When α-Ga$_{2}$O$_{3}$ (R-3c) doped with Si on 1.56% of the Ga sites (6.5×10²⁰ cm⁻³) (periodic array of neutral dopants, at the undoped r2SCAN lattice, no spin-orbit coupling) is calculated with r2SCAN meta-GGA (remark: the same calculation in HSE06 missed its lab check), the computed energy gap change of the dopant-free host with an equal number of excess electrons in a homogeneous neutralizing background is -0.009 eV, the m*$_{opt}$ (undoped host + jellium, same electron concentration) is 0.373 m_0 and the bare plasma frequency ω$_{p}$ of the dopant-free host with equally many electrons in jellium is 1.55 eV. We ran r2SCAN meta-GGA on the F-43m GaSb host with selenium incorporated at 1.56% of the antimony lattice positions (2.7×10²⁰ cm⁻³) (periodic array of neutral dopants, at the undoped r2SCAN+rVV10 lattice, no spin-orbit coupling) (remark: the same calculation in HSE06 missed its lab check) and found that its computed energy gap change of the dopant-free host with an equal number of excess electrons in a homogeneous neutralizing background is 0.000 eV. When Sn-doped AlP (F-43m, 6.25% of Al sites substituted, 1.5×10²¹ cm⁻³) (periodic array of neutral dopants, at the undoped r2SCAN lattice, no spin-orbit coupling) is calculated with TASK on r2SCAN geometries (remark: the same calculation in HSE06 missed its lab check), the computed energy gap change of the dopant-free host with an equal number of excess electrons in a homogeneous neutralizing background is -0.093 eV, the m*$_{opt}$ (undoped host + jellium, same electron concentration) is 0.427 m_0 and the bare plasma frequency ω$_{p}$ of the dopant-free host with equally many electrons in jellium is 2.22 eV. We ran TASK on r2SCAN geometries on InAlP$_{2}$, P-4m2 phase, with 6.25% of P replaced by S (1.4 × 10^21 cm^-3) (ordered alloy, periodic array of neutral dopants, at the undoped r2SCAN lattice, no spin-orbit coupling) (remark: the same calculation in HSE06 missed its lab check; the band edge that is followed isn't the host's outermost in this method) and found that its computed energy gap change of the dopant-free host with an equal number of excess electrons in a homogeneous neutralizing background is -0.070 eV. We ran HSE06 on r2SCAN geometries on 4H-SiC (P63mc) with Bi on 1.56% of the C sites (7.6×10²⁰ cm⁻³) (periodic array of neutral dopants, site beside 4 Si (hexagonal), at the undoped r2SCAN lattice, site symmetry 3m, no spin-orbit coupling) (remark: this method missed its lab check; another form is close in energy, and other methods may prefer it) and found that its computed energy gap change of the dopant-free host with an equal number of excess electrons in a homogeneous neutralizing background is -0.026 eV, its m*$_{opt}$ (undoped host + jellium, same electron concentration) is 0.408 m_0 and its bare plasma frequency ω$_{p}$ of the dopant-free host with equally many electrons in jellium is 1.60 eV. When V-doped 2H-MoSe$_{2}$ (P63/mmc) with 4.17% of Mo sites substituted (6.7×10²⁰ cm⁻³) (bulk layered crystal, periodic array of neutral dopants, at the undoped r2SCAN+rVV10 lattice, no spin-orbit coupling) is calculated with r2SCAN on r2SCAN+rVV10 geometries (remark: the same calculation in HSE06 missed its lab check), the computed carrier-induced bandgap shift at matched hole density (undoped host, uniform neutralising background) is 0.009 eV. We ran LAK on r2SCAN geometries on the F-43m BAs host with germanium incorporated at 1.56% of the arsenic lattice positions (5.7×10²⁰ cm⁻³) (periodic array of neutral dopants, at the undoped r2SCAN lattice, no spin-orbit coupling) (remark: the same calculation in HSE06 missed its lab check) and found that its computed carrier-induced bandgap shift at matched hole density (undoped host, uniform neutralising background) is 0.009 eV, its hole optical mass in the jellium-doped pure host at equal carrier density is 0.338 m_0 and its unscreened Drude plasma frequency of the pure host with equivalent jellium-compensated hole doping is 1.53 eV. When the F-43m ZnTe host with copper incorporated at 3.12% of the zinc lattice positions (5.6×10²⁰ cm⁻³) (periodic array of neutral dopants, at the undoped r2SCAN+rVV10 lattice, no spin-orbit coupling) is calculated with TASK on r2SCAN geometries (remark: the same calculation in HSE06 missed its lab check), the computed carrier-induced bandgap shift at matched hole density (undoped host, uniform neutralising background) is 0.012 eV, the optical bandgap increase of the undoped host with as many holes in a homogeneous neutralizing background is 0.293 eV, the hole optical mass in the jellium-doped pure host at equal carrier density is 0.520 m_0 and the unscreened Drude plasma frequency of the pure host with equivalent jellium-compensated hole doping is 1.21 eV. We ran r2SCAN meta-GGA on ZnTe (F-43m) with Li on 3.12% of the Zn sites (5.6×10²⁰ cm⁻³) (periodic array of neutral dopants, at the undoped r2SCAN+rVV10 lattice, no spin-orbit coupling) (remark: the same calculation in HSE06 missed its lab check) and found that its computed carrier-induced bandgap shift at matched hole density (undoped host, uniform neutralising background) is 0.010 eV, its optical bandgap increase of the undoped host with as many holes in a homogeneous neutralizing background is 0.300 eV, its hole optical mass in the jellium-doped pure host at equal carrier density is 0.525 m_0 and its unscreened Drude plasma frequency of the pure host with equivalent jellium-compensated hole doping is 1.21 eV. We ran HSE06 on r2SCAN geometries on AlAs (F-43m) with S on 1.56% of the As sites (3.4×10²⁰ cm⁻³) (periodic array of neutral dopants, at the undoped r2SCAN lattice, no spin-orbit coupling) (remark: this method missed its lab check) and found that its computed energy gap change of the dopant-free host with an equal number of excess electrons in a homogeneous neutralizing background is -0.023 eV, its m*$_{opt}$ (undoped host + jellium, same electron concentration) is 0.362 m_0 and its bare plasma frequency ω$_{p}$ of the dopant-free host with equally many electrons in jellium is 1.14 eV. We ran TASK on r2SCAN geometries on the F-43m InSb host with selenium incorporated at 6.25% of the antimony lattice positions (9.0×10²⁰ cm⁻³) (periodic array of neutral dopants, at the undoped r2SCAN+rVV10 lattice, no spin-orbit coupling) (remark: the same calculation in HSE06 missed its lab check) and found that its computed energy gap change of the dopant-free host with an equal number of excess electrons in a homogeneous neutralizing background is -0.018 eV. When the F-43m BP host with germanium incorporated at 1.56% of the phosphorus lattice positions (6.7×10²⁰ cm⁻³) (periodic array of neutral dopants, at the undoped r2SCAN lattice, no spin-orbit coupling) is calculated with HSE06 on r2SCAN geometries (remark: this method missed its lab check), the computed carrier-induced bandgap shift at matched hole density (undoped host, uniform neutralising background) is -0.015 eV, the hole optical mass in the jellium-doped pure host at equal carrier density is 0.394 m_0 and the unscreened Drude plasma frequency of the pure host with equivalent jellium-compensated hole doping is 1.53 eV. We ran HSE06 on r2SCAN geometries on Se-doped AlP (F-43m, 6.25% of P sites substituted, 1.5×10²¹ cm⁻³) (periodic array of neutral dopants, at the undoped r2SCAN lattice, no spin-orbit coupling) (remark: this method missed its lab check) and found that its computed energy gap change of the dopant-free host with an equal number of excess electrons in a homogeneous neutralizing background is -0.074 eV, its m*$_{opt}$ (undoped host + jellium, same electron concentration) is 0.433 m_0 and its bare plasma frequency ω$_{p}$ of the dopant-free host with equally many electrons in jellium is 2.20 eV. We ran LAK on r2SCAN geometries on the F-43m BAs host with beryllium incorporated at 1.56% of the boron lattice positions (5.7×10²⁰ cm⁻³) (periodic array of neutral dopants, at the undoped r2SCAN lattice, no spin-orbit coupling) (remark: the same calculation in HSE06 missed its lab check) and found that its computed carrier-induced bandgap shift at matched hole density (undoped host, uniform neutralising background) is 0.009 eV, its hole optical mass in the jellium-doped pure host at equal carrier density is 0.338 m_0 and its unscreened Drude plasma frequency of the pure host with equivalent jellium-compensated hole doping is 1.53 eV.